First-principles data

formula, symmetry, case, theory, result
B₂NSb, -, "two-dimensional structure, ε_biax = +0.75% in plane", r2SCAN meta-GGA, average nearest-neighbor distance 1.656 angstrom; out-of-plane distance between the outermost atoms 2.750 angstrom; shortest N–neighbor distance in the first coordination shell 1.466 angstrom; longest N bond length in the first coordination shell 1.470 angstrom
InSb₃STe₅, Cm, -, r2SCAN+rVV10, polycrystalline shear modulus in the Voigt-Reuss-Hill approximation 15.81 GPa; Young's modulus (Voigt–Reuss–Hill average) 39.84 GPa; isotropic Poisson ratio (VRH) 0.260
InBi₂Se₄, Pbam, same cell size and shape as InBi₂S₄, HSE06 hybrid DFT, DOS near EF (about ±0.4 eV) 0.317 states/eV per atom
Ti₂P, Pnma, same cell size and shape as V₂P, rev-vdW-DF2, calculated band-gap energy 0.0 eV